Computed values

Task: estimate the PET-OMat-S (machine-learned potential) result for a neutral H interstitial in InGaAlN3 (P3m1) (24-atom cell, from the pure elements).
Answer: formation energy 1.3 eV

Task: estimate the r2SCAN+rVV10 result for Ge1 Nb1 Si3 W1 (Pm).
Answer: computed band gap 0.0 eV

Q: What does revPBE give for the (11-20) surface of NaKCl2 (R-3m) (10.6 Å film)?
A: The ionization potential is 5.8 eV.

Q: What does DFT-PBE give for the (010) surface of TaMo (Cmmm) (9.3 Å film)?
A: The work function is 4.6 eV.